DFT results

LiAg2Cu2 (Cmcm) by r²SCAN → average nearest-neighbor distance around Li (CN = 12) 2.764 Å
NaLiCu2S2 (Imm2) by HSE06 → average nearest-neighbor distance around Li (CN = 12) 2.930 Å